Computed values

According to r²SCAN+U, rhombohedral Re2CoRa4O12 [No. 166] has an atomic volume of 14.6 Å^3/atom. At the DFT-r2SCAN level, orthorhombic AgCu2Mg6 [No. 71] shows an atomic volume of 18.6 Å^3/atom. At the DFT-r2SCAN level, rhombohedral Sn4V6Y [No. 166] shows an atomic volume of 18.0 Å^3/atom. According to r²SCAN+rVV10, monoclinic BiTbI6 [No. 5] has an atomic volume of 43.0 Å^3/atom.